Calculated properties

[r²SCAN+rVV10] W (110) [Im-3m] deposited on LaAlO3 (10-14) [R-3c]: shortest interfacial contact distance = 2.13 Å, interface dipole potential = 1.50 eV